Simulation summary

| Crystal | Symmetry | Case | Method | Remark | Result |
|---|---|---|---|---|---|
| 2H-WSe2 | - | Re-vacancy pair (Re_W–Va_Se), 2H polytype, at the measured lattice, charge -1, atom: Se with 1 Re at 2.47 Å and 2 W at 2.49 Å, 2.5 Å from the defect | r²SCAN ΔSCF | such values missed their lab check, which had only other elements | Se 3d XPS chemical shift relative to the defect-free host -0.44 eV; initial-state term of ΔEB(Se 3d) (defective minus perfect crystal) -0.45 eV; core-hole screening component of the selenium 3d XPS chemical shift vs. the defect-free crystal 0.01 eV |
| RhCl3···H2O precursor complex on the gas-phase oxidative-addition pathway to RhH(OH)Cl3 | - | total electron spin 0 | PBE0-D3(BJ)//ωB97X-D3(BJ) | not checked against measurements; a ground state's spin is unsure | ΔH_298 with respect to the isolated reactants -94.8 kJ mol⁻¹ |
| GaN (0001) slab carrying 0.75 F per top Ga | - | ligand transfer F* + SiCl2(CH3)2 → Cl* + SiFCl(CH3)2, which hands Cl to a top Ga atom (originally bonded to 3 N and 3 F), lateral cell area of 1.40 nm² | rev-vdW-DF2//r²SCAN+rVV10 | not checked against measurements; other bonds change too; the polar slab has an unscreened field | adsorption energy before reaction (negative if bound) -1.12 eV; reaction energy at infinite separation of both reactants and products -0.75 eV; reaction energy from the separated reactants to the adsorbed products, before desorption -1.83 eV; desorption energy of the volatile product 1.08 eV |
| bixbyite In2O3 | Ia-3 | F on O's site next to Zn on In's site, charge +1, spin 1/2, on the In site with 6 O at a mean 2.19 Å, about C1 symmetry, nucleus: O with 1 Zn at 2.06 Å and 3 In at 2.22 to 2.38 Å, with the most spin | DD-PBE0 on HSE06 geometries | - | a_iso(¹⁷O) -44.8 MHz; A_dip(¹⁷O) (A∥ = A_iso + 2A_dip) -69.1 MHz; nuclear quadrupole coupling constant of ¹⁷O -8.03 MHz; N↑ − N↓ in the atom's Voronoi cell 0.437 electrons |
| low quartz (SiO2) | - | B-Zr pair (B_Si–Zr_Si), most favourable atomic arrangement for each defect charge | DD-r²SCAN | not checked against measurements | (0/1-) thermodynamic transition level above the valence band edge 3.79 eV; d(ET − EV)/dp, 0/-1 level 29 meV/GPa; pressure coefficient of EC − ε(0/-1) 100 meV/GPa |
| amorphous In-Ga-Zn oxide (In:Ga:Zn = 2:1:3) | - | O atom (neighbours Zn at 1.97 Å (which has 4 O), In at 2.14 Å (5 O), Zn at 2.20 Å (4 O), In at 2.29 Å (6 O)), defect-free, quenched sample 4, 1 eV broadening, energy scale calibrated to ZnO's measured peak | r²SCAN with a full core hole | not checked against measurements; a learned potential made the glass | O K-edge XANES peak height (absolute cross section, peak 1 of 3) 0.74 Mb; maximum cross-section σ_max of O K-edge absorption peak 2 of 3 0.74 Mb; O K-edge NEXAFS cross section at the 3rd of 3 maxima 0.91 Mb |
| *CH3CH2CH2CH → *CH3CH2CH2C + *H over Pt(111) | - | - | optB88-vdW//rev-vdW-DF2 | the same calculation in rev-vdW-DF2 missed its lab check | forward activation barrier from the adsorbed reactant 0.26 eV |
| additional C atom in a-Ru70Ta30 | - | in one cell, at the highest saddle of the easiest endless path, with nearby atoms Ru 1.97, Ru 2.05, Ru 2.08, Ta 2.13, Ru 2.15, Ru 2.36 Å away, without zero-point energy | PBEsol on rescaled r²SCAN geometries | not checked against measurements; for H in metallic glasses such barriers are mostly above the measured ones; a learned potential made the glass | permeation barrier per C atom with respect to diamond 1.08 eV; diffusion barrier 1.07 eV |